## AlGe5 [#166]
DFT-r2SCAN results
crystal density: 4.75 g/cc
energy relative to competing phases: 61 meV/atom
E_coh per atom: 3.77 eV atom⁻¹
total DOS at the Fermi energy: 0.11 per eV per atom